Task: estimate the scalar-relativistic LDA result for the Na–Sb pair (neutral atoms, isolated) (lowest electronic state found, relative to the separate atoms) (remark: not checked against measurements).
Answer: interaction energy (1.8 Å apart) 4.189 eV, interaction energy (2 Å apart) 1.556 eV, interaction energy (2.2 Å apart) -0.149 eV, interaction energy (2.4 Å apart) -1.055 eV and interaction energy (2.6 Å apart) -1.481 eV

Task: estimate the scalar-relativistic Hartree-Fock result for the Ga–Au pair (neutral atoms, isolated) (lowest electronic state found, relative to the separate atoms) (remark: not checked against measurements).
Answer: interaction energy (0.35 Å apart) 8481.4 eV, interaction energy (0.4 Å apart) 5801.9 eV, interaction energy (0.45 Å apart) 4098.4 eV, interaction energy (0.5 Å apart) 2942.9 eV, interaction energy (0.6 Å apart) 1542.3 eV and interaction energy (0.7 Å apart) 856.7 eV

Q: What does scalar-relativistic PBE0 give for the O–Cs pair (neutral atoms, isolated) (lowest electronic state found, relative to the separate atoms) (remark: not checked against measurements)?
A: The interaction energy (0.5 Å apart) is 867.9 eV, the interaction energy (0.6 Å apart) is 496.4 eV, the interaction energy (0.7 Å apart) is 303.1 eV, the interaction energy (0.8 Å apart) is 190.4 eV, the interaction energy (0.9 Å apart) is 117.6 eV and the interaction energy (1 Å apart) is 70.66 eV.

Q: What does scalar-relativistic MP2 give for an isolated pair of neutral Ne and Pd atoms (lowest electronic state found, relative to the separate atoms) (remark: not checked against measurements)?
A: The interaction energy (1.2 Å apart) is 28.91 eV, the interaction energy (1.3 Å apart) is 18.05 eV, the interaction energy (1.4 Å apart) is 11.17 eV, the interaction energy (1.5 Å apart) is 6.873 eV, the interaction energy (1.6 Å apart) is 4.242 eV and the interaction energy (1.8 Å apart) is 1.694 eV.

Q: What does scalar-relativistic CCSD(T) give for a pair of neutral Ne atoms in vacuum (lowest electronic state found, relative to the separate atoms) (remark: the same calculation in r2SCAN missed its lab check on noble gases' repulsion below 80 eV)?
A: The interaction energy (1.4 Å apart) is 5.982 eV, the interaction energy (1.5 Å apart) is 3.758 eV, the interaction energy (1.6 Å apart) is 2.358 eV, the interaction energy (1.8 Å apart) is 0.922 eV, the interaction energy (2 Å apart) is 0.353 eV and the interaction energy (2.2 Å apart) is 0.130 eV.

Q: What does scalar-relativistic CCSD(T) give for an isolated pair of neutral As and Ir atoms (lowest electronic state found, relative to the separate atoms) (remark: not checked against measurements; lacks spin-orbit coupling, which matters here)?
A: The interaction energy (1 Å apart) is 199.3 eV, the interaction energy (1.1 Å apart) is 124.6 eV, the interaction energy (1.2 Å apart) is 76.46 eV, the interaction energy (1.3 Å apart) is 45.92 eV, the interaction energy (1.4 Å apart) is 26.59 eV and the interaction energy (1.5 Å apart) is 14.32 eV.

Task: estimate the scalar-relativistic MP2 result for an isolated pair of neutral Ne and V atoms (lowest electronic state found, relative to the separate atoms) (remark: not checked against measurements).
Answer: interaction energy (0.4 Å apart) 1001.2 eV, interaction energy (0.45 Å apart) 712.0 eV, interaction energy (0.5 Å apart) 510.5 eV, interaction energy (0.6 Å apart) 277.4 eV, interaction energy (0.7 Å apart) 163.6 eV and interaction energy (0.8 Å apart) 104.3 eV

Q: What does scalar-relativistic LDA give for the Ar–Cr pair (neutral atoms, isolated) (lowest electronic state found, relative to the separate atoms) (remark: not checked against measurements)?
A: The interaction energy (0.5 Å apart) is 870.8 eV, the interaction energy (0.6 Å apart) is 512.7 eV, the interaction energy (0.7 Å apart) is 303.4 eV, the interaction energy (0.8 Å apart) is 177.1 eV, the interaction energy (0.9 Å apart) is 109.8 eV and the interaction energy (1 Å apart) is 73.05 eV.

Q: What does scalar-relativistic PBE0 give for an isolated pair of neutral Br and Kr atoms (lowest electronic state found, relative to the separate atoms) (remark: not checked against measurements)?
A: The interaction energy (1.3 Å apart) is 53.50 eV, the interaction energy (1.4 Å apart) is 36.93 eV, the interaction energy (1.5 Å apart) is 25.96 eV, the interaction energy (1.6 Å apart) is 18.63 eV, the interaction energy (1.8 Å apart) is 9.301 eV and the interaction energy (2 Å apart) is 4.515 eV.

Q: What does scalar-relativistic ωB97M-V give for the O–As pair (neutral atoms, isolated) (lowest electronic state found, relative to the separate atoms) (remark: not checked against measurements)?
A: The interaction energy (0.15 Å apart) is 8899.1 eV, the interaction energy (0.2 Å apart) is 5087.4 eV, the interaction energy (0.25 Å apart) is 3241.1 eV, the interaction energy (0.3 Å apart) is 2182.6 eV, the interaction energy (0.35 Å apart) is 1479.2 eV and the interaction energy (0.4 Å apart) is 1027.7 eV.

Q: What does scalar-relativistic MP2 give for the B–Bi pair (neutral atoms, isolated) (lowest electronic state found, relative to the separate atoms) (remark: not checked against measurements)?
A: The interaction energy (0.3 Å apart) is 2730.4 eV, the interaction energy (0.35 Å apart) is 1861.1 eV, the interaction energy (0.4 Å apart) is 1312.2 eV, the interaction energy (0.45 Å apart) is 954.8 eV, the interaction energy (0.5 Å apart) is 710.5 eV and the interaction energy (0.6 Å apart) is 407.5 eV.

Q: What does scalar-relativistic PBE0 give for the B–Na pair (neutral atoms, isolated) (lowest electronic state found, relative to the separate atoms) (remark: not checked against measurements)?
A: The interaction energy (0.25 Å apart) is 884.6 eV, the interaction energy (0.3 Å apart) is 627.1 eV, the interaction energy (0.35 Å apart) is 454.8 eV, the interaction energy (0.4 Å apart) is 331.5 eV, the interaction energy (0.45 Å apart) is 242.9 eV and the interaction energy (0.5 Å apart) is 179.5 eV.

Q: What does scalar-relativistic MP2 give for an isolated pair of neutral Rh and Ta atoms (lowest electronic state found, relative to the separate atoms) (remark: not checked against measurements)?
A: The interaction energy (0.4 Å apart) is 7437.1 eV, the interaction energy (0.45 Å apart) is 5162.1 eV, the interaction energy (0.5 Å apart) is 3622.8 eV, the interaction energy (0.6 Å apart) is 1923.7 eV, the interaction energy (0.7 Å apart) is 1090.0 eV and the interaction energy (0.9 Å apart) is 366.0 eV.

Q: What does scalar-relativistic PBE0 give for the N–Zn pair (neutral atoms, isolated) (lowest electronic state found, relative to the separate atoms) (remark: not checked against measurements)?
A: The interaction energy (0.125 Å apart) is 10065.7 eV, the interaction energy (0.15 Å apart) is 7260.1 eV, the interaction energy (0.2 Å apart) is 4110.6 eV, the interaction energy (0.25 Å apart) is 2552.5 eV, the interaction energy (0.3 Å apart) is 1707.5 eV and the interaction energy (0.35 Å apart) is 1197.4 eV.

Q: What does scalar-relativistic CCSD(T) give for an isolated pair of neutral H and Cl atoms (lowest electronic state found, relative to the separate atoms) (remark: not checked against measurements)?
A: The interaction energy (0.25 Å apart) is 285.2 eV, the interaction energy (0.3 Å apart) is 202.2 eV, the interaction energy (0.35 Å apart) is 147.8 eV, the interaction energy (0.4 Å apart) is 109.3 eV, the interaction energy (0.45 Å apart) is 80.82 eV and the interaction energy (0.5 Å apart) is 59.44 eV.

Task: estimate the scalar-relativistic Hartree-Fock result for the Ru–Ir pair (neutral atoms, isolated) (lowest electronic state found, relative to the separate atoms) (remark: not checked against measurements).
Answer: interaction energy (0.4 Å apart) 7685.6 eV, interaction energy (0.45 Å apart) 5329.7 eV, interaction energy (0.5 Å apart) 3776.5 eV, interaction energy (0.6 Å apart) 2046.1 eV, interaction energy (0.7 Å apart) 1177.3 eV and interaction energy (0.8 Å apart) 687.1 eV

Q: What does scalar-relativistic LDA give for the F–Sr pair (neutral atoms, isolated) (lowest electronic state found, relative to the separate atoms) (remark: not checked against measurements)?
A: The interaction energy (0.45 Å apart) is 956.1 eV, the interaction energy (0.5 Å apart) is 713.8 eV, the interaction energy (0.6 Å apart) is 414.4 eV, the interaction energy (0.7 Å apart) is 240.2 eV, the interaction energy (0.8 Å apart) is 138.7 eV and the interaction energy (0.9 Å apart) is 80.79 eV.

Q: What does scalar-relativistic CCSD(T) give for the He–Al pair (neutral atoms, isolated) (lowest electronic state found, relative to the separate atoms) (remark: not checked against measurements)?
A: The interaction energy (0.6 Å apart) is 66.48 eV, the interaction energy (0.7 Å apart) is 40.85 eV, the interaction energy (0.8 Å apart) is 25.29 eV, the interaction energy (0.9 Å apart) is 15.87 eV, the interaction energy (1 Å apart) is 10.15 eV and the interaction energy (1.1 Å apart) is 6.658 eV.

Q: What does scalar-relativistic Hartree-Fock give for an isolated pair of neutral Ti and Hg atoms (lowest electronic state found, relative to the separate atoms) (remark: not checked against measurements)?
A: The interaction energy (1.3 Å apart) is 53.05 eV, the interaction energy (1.4 Å apart) is 37.32 eV, the interaction energy (1.5 Å apart) is 26.56 eV, the interaction energy (1.6 Å apart) is 19.11 eV, the interaction energy (1.8 Å apart) is 9.874 eV and the interaction energy (2 Å apart) is 5.216 eV.

Q: What does scalar-relativistic r2SCAN give for the Ar–Ta pair (neutral atoms, isolated) (lowest electronic state found, relative to the separate atoms) (remark: not checked against measurements; lacks spin-orbit coupling, which matters here)?
A: The interaction energy (1 Å apart) is 141.3 eV, the interaction energy (1.1 Å apart) is 93.20 eV, the interaction energy (1.2 Å apart) is 62.11 eV, the interaction energy (1.3 Å apart) is 41.89 eV, the interaction energy (1.4 Å apart) is 28.37 eV and the interaction energy (1.5 Å apart) is 19.26 eV.

Task: estimate the scalar-relativistic CCSD(T) result for the Ni–Sn pair (neutral atoms, isolated) (lowest electronic state found, relative to the separate atoms) (remark: not checked against measurements; less sure, as one determinant describes the pair poorly).
Answer: interaction energy (2.2 Å apart) -1.957 eV

Task: estimate the scalar-relativistic CCSD(T) result for the Mg–Pd pair (neutral atoms, isolated) (lowest electronic state found, relative to the separate atoms) (remark: not checked against measurements).
Answer: interaction energy (0.5 Å apart) 1063.8 eV, interaction energy (0.7 Å apart) 363.2 eV, interaction energy (0.8 Å apart) 228.0 eV, interaction energy (0.9 Å apart) 146.2 eV, interaction energy (1 Å apart) 93.78 eV and interaction energy (1.1 Å apart) 59.14 eV

Q: What does scalar-relativistic LDA give for the Na–Xe pair (neutral atoms, isolated) (lowest electronic state found, relative to the separate atoms) (remark: not checked against measurements)?
A: The interaction energy (2 Å apart) is 3.647 eV, the interaction energy (2.2 Å apart) is 1.820 eV, the interaction energy (2.4 Å apart) is 0.895 eV, the interaction energy (2.6 Å apart) is 0.432 eV, the interaction energy (2.8 Å apart) is 0.198 eV and the interaction energy (3 Å apart) is 0.078 eV.

Q: What does scalar-relativistic r2SCAN give for the Se–Pt pair (neutral atoms, isolated) (lowest electronic state found, relative to the separate atoms) (remark: not checked against measurements; lacks spin-orbit coupling, which matters here)?
A: The interaction energy (1.8 Å apart) is -1.119 eV and the interaction energy (2 Å apart) is -3.837 eV.

Task: estimate the scalar-relativistic r2SCAN result for the P–Mn pair (neutral atoms, isolated) (lowest electronic state found, relative to the separate atoms) (remark: not checked against measurements).
Answer: interaction energy (1.1 Å apart) 37.84 eV, interaction energy (1.2 Å apart) 24.02 eV, interaction energy (1.3 Å apart) 14.91 eV, interaction energy (1.4 Å apart) 8.733 eV, interaction energy (1.5 Å apart) 4.590 eV and interaction energy (1.6 Å apart) 1.846 eV

Q: What does scalar-relativistic Hartree-Fock give for an isolated pair of neutral Al and Pd atoms (lowest electronic state found, relative to the separate atoms) (remark: not checked against measurements)?
A: The interaction energy (0.2 Å apart) is 10791.4 eV, the interaction energy (0.25 Å apart) is 6617.8 eV, the interaction energy (0.3 Å apart) is 4351.7 eV, the interaction energy (0.35 Å apart) is 3033.5 eV, the interaction energy (0.4 Å apart) is 2166.4 eV and the interaction energy (0.45 Å apart) is 1553.4 eV.

Task: estimate the scalar-relativistic Hartree-Fock result for the P–W pair (neutral atoms, isolated) (lowest electronic state found, relative to the separate atoms) (remark: not checked against measurements; lacks spin-orbit coupling, which matters here).
Answer: interaction energy (1.5 Å apart) 14.30 eV, interaction energy (1.6 Å apart) 8.559 eV, interaction energy (1.8 Å apart) 2.367 eV and interaction energy (2 Å apart) -0.041 eV

Task: estimate the scalar-relativistic MP2 result for an isolated pair of neutral Ne and Tl atoms (lowest electronic state found, relative to the separate atoms) (remark: not checked against measurements; lacks spin-orbit coupling, which matters here).
Answer: interaction energy (1.5 Å apart) 12.50 eV, interaction energy (1.6 Å apart) 8.326 eV, interaction energy (1.8 Å apart) 3.794 eV, interaction energy (2 Å apart) 1.772 eV, interaction energy (2.2 Å apart) 0.832 eV and interaction energy (2.4 Å apart) 0.384 eV

Q: What does scalar-relativistic CCSD(T) give for an isolated pair of neutral Fe and Ga atoms (lowest electronic state found, relative to the separate atoms) (remark: not checked against measurements)?
A: The interaction energy (0.25 Å apart) is 8520.8 eV, the interaction energy (0.3 Å apart) is 5529.6 eV, the interaction energy (0.35 Å apart) is 3799.8 eV, the interaction energy (0.7 Å apart) is 402.4 eV, the interaction energy (0.8 Å apart) is 248.3 eV and the interaction energy (0.9 Å apart) is 152.8 eV.

Task: estimate the scalar-relativistic LDA result for the Ga–Ru pair (neutral atoms, isolated) (lowest electronic state found, relative to the separate atoms) (remark: not checked against measurements).
Answer: interaction energy (0.3 Å apart) 8574.3 eV, interaction energy (0.35 Å apart) 5750.4 eV, interaction energy (0.4 Å apart) 3979.9 eV, interaction energy (0.45 Å apart) 2863.0 eV, interaction energy (0.5 Å apart) 2088.2 eV and interaction energy (0.6 Å apart) 1088.4 eV

Task: estimate the scalar-relativistic LDA result for the Mg–Ag pair (neutral atoms, isolated) (lowest electronic state found, relative to the separate atoms) (remark: not checked against measurements).
Answer: interaction energy (1.1 Å apart) 60.61 eV, interaction energy (1.2 Å apart) 38.18 eV, interaction energy (1.3 Å apart) 24.19 eV, interaction energy (1.4 Å apart) 15.36 eV, interaction energy (1.5 Å apart) 9.681 eV and interaction energy (1.6 Å apart) 5.951 eV

Q: What does scalar-relativistic Hartree-Fock give for the Li–Hf pair (neutral atoms, isolated) (lowest electronic state found, relative to the separate atoms) (remark: not checked against measurements; lacks spin-orbit coupling, which matters here)?
A: The interaction energy (0.7 Å apart) is 124.8 eV, the interaction energy (0.8 Å apart) is 79.78 eV, the interaction energy (0.9 Å apart) is 52.06 eV, the interaction energy (1 Å apart) is 34.30 eV, the interaction energy (1.1 Å apart) is 22.88 eV and the interaction energy (1.2 Å apart) is 15.57 eV.